Calculations on O bound to the Zr vacancy in hexagonal ZrB2 (zirconium diboride) [P6/mmm] (O neighboring 2 B, incl. Zr vacancy formation, μ_O from H2O with H2 as product, μ_Zr from pure Zr) with DFT-r2SCAN (remark: not checked against measurements) yield an E_sol (no ZPE) of 7.30 eV and a ZPE-corrected solution energy of 7.09 eV.
Calculations on the reactant complex of the gas-phase protolysis ScCp3 + CH3OH → Sc(CH3O)Cp2 + CpH (total electron spin 0) with ωB97X-D3(BJ) yield a relative entropy at 298 K and 1 bar (vs. separated reactants) of -156.3 J/(mol K) and a Hirshfeld group charge Q of the atoms originating from the first reactant of -0.13 e.
Calculations on a freestanding (111)-oriented HfO2 thin film 6 cation layers thick, cut from the ferroelectric orthorhombic Pca2_1 phase (P ∥ c, 1×2 supercell of area 90 Å², 2 OH⁻/H⁺ adsorbate pairs on the +/− polar faces, 2 Y on Hf sites plus 1 V_O, dopants in the first cation layer at the − face) with r2SCAN+rVV10 (remark: not checked against measurements) yield a mean change on doping in the bond vectors of cation layer 1, counted from the polarization's positive face of 0.00 Å, a mean change on doping in the bond vectors of cation layer 2, counted from the polarization's positive face of 0.00 Å, a mean change on doping in the bond vectors of cation layer 3, counted from the polarization's positive face of 0.00 Å, a mean change on doping in the bond vectors of cation layer 4, counted from the polarization's positive face of 0.02 Å, a mean change on doping in the bond vectors of cation layer 5, counted from the polarization's positive face of 0.10 Å and a mean change on doping in the bond vectors of cation layer 6, counted from the polarization's positive face of 0.42 Å.
Calculations on the reaction O-H* + SiMe(NMe2)3 → O-SiMe(NMe2)2* + HNMe2 (first ligand exchange) on a-SiO2 slab with a surface OH concentration of 4.1 per nm² (lateral cell size 1.45 nm²) with rev-vdW-DF2//r2SCAN+rVV10 (remark: not checked against measurements; one patch of a glass that a learned potential made) yield a reactant Ead (negative for exothermic adsorption) of -1.29 eV, a reaction energy with reactants and products at infinite separation of -1.41 eV, a reaction energy ΔEr before product desorption, referenced to the separated reactants of -1.85 eV and a gaseous product desorption energy of 0.44 eV.